Computed values

Calculations on a (100) slab of GeO2 (P4_32_12) (d_slab = 10.0 Å) with PW91 yield a CBM depth below vacuum of 5.24 eV. Calculations on a (001) slab of Pt2Mo-type VNi2 (d_slab = 7.5 Å) with PBE (remark: doubtful: it includes the strain energy of another functional's geometry) yield a surface energy per unit area of 2.67 J m-2. Calculations on a neutral Cl-on-Br antisite in Cs2ClBr (P4/mmm) (32-atom cell) with HSE06@PBE yield a computed largest energy gap near the Fermi level of 5.799 eV and a computed energy gap between occupied and unoccupied states of 5.799 eV. With PBEsol, we obtain for Cs substituting for Sr in SrAu5 (P6/mmm) (16.7% Cs) a DOS within ~0.4 eV of EF of 0.339 states/eV per atom. With LDA, we obtain for a V_Sn^{0} center (6-fold site) in Sn4As3 (R-3m) (28-atom host supercell, Sn-rich regime) (remark: doubtful: it includes the strain energy of another functional's geometry) an E_form of 1.16 eV. Calculations on a (001) slab of orthorhombic CaTiO3 (Pnma) (d_slab = 8.0 Å) with PBEsol yield a mean nearest-neighbor separation of 1.957 Å, a geometric slab thickness excluding atomic radii of 7.157 Å and a shortest nearest-neighbor distance of 1.752 Å. With PBEsol, we obtain for a W_Mo^{0} center in W2MoN3 (P-6m2) (24-atom simulation cell) a DOS within ~0.4 eV of EF of 0.470 states/eV per atom. Calculations on a (010) slab of ferroelectric NaNO2 (d_slab = 5.4 Å) with PBE0@PBE yield an ionisation energy of 8.06 eV. Calculations on TiRuNb2O8 (C222) with PBEsol+U (remark: doubtful) yield a DOS within ~0.4 eV of EF of 0.125 states/eV per atom. With PET-OMat-S (machine-learned potential), we obtain for Ag3Cu2AuIn2 (Pmm2) a volume per atom of 18.1 A^3/atom. Calculations on a (100) slab of Si3C2Ge (Imm2) (d_slab = 7.8 Å) with PBEsol yield an ionisation energy of 5.16 eV. Calculations on a V_Mo^{0} center (site 3 of 3) in TaMo7N8 (P3m1) (relative to the pure elements, supercell of 32 atoms) with PET-MAD-S 1.6 (machine-learned potential) yield an E_form of 0.49 eV. With r2SCAN, we obtain for a (111) slab of CuRu3 (Pm-3m) (d_slab = 6.5 Å) a net spin moment of 0.44 μB per atom. With PBE, we obtain for the (100) surface of MnAs (Pnma) (10.8 Å film) a DOS within ~0.2 eV of EF of 0.543 states/eV per atom, an electron spin polarization in an energy window around EF of -28.79 % and a maximum site-projected spin moment of 3.147 μB. With PBEsol, we obtain for Pt3PdSi4 (P2_1/m) a DOS within ~0.4 eV of EF of 0.245 states/eV per atom. Calculations on a 2D sheet of SnPtS4 with PBE yield a CBM depth below vacuum of 4.85 eV. Calculations on a neutral H interstitial in WC-type TaC (P-6m2) (36-atom cell, Ta-rich) with PBE (remark: doubtful: it includes the strain energy of another functional's geometry) yield an E_form of -0.05 eV. With r²SCAN+D3(BJ), we obtain for Sn2SSe3 (Pc) a cell length a of 6.168 Å, a b-axis length of 7.572 Å, a cell length c of 6.551 Å, a ρ of 5.496 g/cm³, a mean nearest-neighbor separation of 2.643 Å and a lattice angle β of the conventional cell of 90.06 deg. With r²SCAN+D3(BJ), we obtain for a Te_Se^{0} center (3-fold site) in Sb2SeTe2 (P1) (relative to the pure elements, supercell of 30 atoms) (remark: doubtful: it includes the strain energy of another functional's geometry) an E_form of 0.30 eV. Calculations on Mg3ZnTe4 (P-43m) with PBE yield a volume per atom of 33.2 A^3/atom. Calculations on Ti2CoPtSi2 (P2_1/m) with MACE-MPA-0 (machine-learned potential) yield a volume per atom of 14.1 A^3/atom. With r2SCAN, we obtain for a V_P^{0} center in B6P (R-3m) (28-atom simulation cell) an avg. 1NN radial relaxation around the defect (+ outward, − inward) of 0.033 Å and a largest displacement of a host atom of 0.077 Å. With PBEsol, we obtain for Mg3Cu3Ag2 (C222) an Ag–neighbour distance averaged over the 12 closest atoms of 2.785 Å. With PET-OMAD-S (machine-learned potential), we obtain for AlInP2 (Cm) a volume per atom of 22.8 A^3/atom. With PBE+D3(BJ), we obtain for TiSnSe4 (P2/m) a volume per atom of 23.3 A^3/atom. With SevenNet-l3i5 (machine-learned potential), we obtain for a Sb_Mo center (site 2 of 2) in MoAs (P6_3/mmc) (substitution level 1/16) a ΔE_sub of 1.99 eV. Calculations on chalcopyrite LiInTe2 with PBE+D3(BJ) yield a bulk modulus B of 30 GPa. With revPBE, we obtain for a (11-20) slab of ScAlN2 (P3m1) (d_slab = 6.7 Å) an ionisation energy of 4.24 eV. With PBE, we obtain for In5NP2As2 (R3m) an E_form of -0.05 eV per atom. With LDA, we obtain for a Sb_Si center (site 2 of 2) in SnSi3O8 (Cmmm) (substitution level 1/6) a computed largest energy gap near the Fermi level of 1.444 eV and a computed energy gap between occupied and unoccupied states of 0.000 eV. With rev-vdW-DF2, we obtain for a 2D sheet of Hf2SSe3 (Pm) (layer count 2) an electron effective mass of 0.34 m0. With PBE, we obtain for CoNiCuSn (P2_1/m) a DOS within ~0.2 eV of EF of 0.973 states/eV per atom, an electron spin polarization in an energy window around EF of -49.50 % and a maximum site-projected spin moment of 1.211 μB.